Computed values

Crystal; Case; Method; Minimum Ti–O bond length [Å]; Largest bond length d(Ti–O) [Å]; Surface–adsorbate Ti–N bond length [Å]
clean anatase TiO2(101) surface; "surface Ti atom (bonded to 5 O, and to N of the adsorbate; 0.7 Å below the adsorbate-free surface's top heavy atom) beside intact adsorbed HNMe2, θ = 0.86 nm⁻²"; r2SCAN+rVV10; 1.84; 2.04; 2.29